Simulation summary

| Crystal | Symmetry | Functional | Remark | ΔHf [eV/atom] |
|---|---|---|---|---|
| La3ScBiSb3 | Amm2, no. 38 | PET-OMat-S (machine-learned potential) | - | -1.08 |
| ordered Cd0.875Hg0.125Se0.125Te0.875 | R3m, no. 160 | DFT-PBEsol | - | -0.36 |
| RuCo2Ni2Si10 | R3m, no. 160 | r2SCAN+rVV10 | doubtful: it includes the strain energy of another functional's geometry | -0.39 |
| RuBi2O6 | C2/m, no. 12 | WC | doubtful: it includes the strain energy of another functional's geometry | -1.17 |
| CsKNa2Te2 | I-4m2 | optB88-vdW | doubtful: it includes the strain energy of another functional's geometry | -1.19 |
| FeNi8Cu2 | C2/m | r2SCAN-L | doubtful: it includes the strain energy of another functional's geometry | 0.00 |
| Sn3SSe3Te2 | P3m1, no. 156 | rev-vdW-DF2 | - | -0.25 |
| YPtPO | P4/nmm, no. 129 | DFT-PBEsol | - | -1.94 |
| RbAgSiCl6 | P312, no. 149 | hybrid DFT (HSE06) | - | -1.21 |
| LaAu4Cd3 | P4/mmm, no. 123 | hybrid DFT (HSE06) | - | -0.30 |
| Al5CoPd3Pt | Pmm2, no. 25 | DFT (r2SCAN) | - | -0.84 |
| CrW3C2N2 | P3m1, no. 156 | WC | doubtful: it includes the strain energy of another functional's geometry | -0.29 |
| ZrPd2Cu | I4/mmm, no. 139 | MS2 | doubtful: it includes the strain energy of another functional's geometry | -0.62 |
| CuCoAl2 | P4/mmm | SevenNet-l3i5 (machine-learned potential) | - | -0.43 |
| BeCu2GeSe4 | Ama2, no. 40 | DFT-PBEsol | - | -0.30 |
| Cu2MgCl4 | I-42m | DFT-PBEsol | - | -1.01 |